{"compound": "Pb4ZrHf3Y4", "space_group": "C2/m", "system": "fixed Y4Hf3ZrSb4 cell", "method": "PET-OMat-S (machine-learned potential)", "minimum optical phonon frequency ω_min at the Γ point (imaginary modes negative) [cm^-1]": 38.88}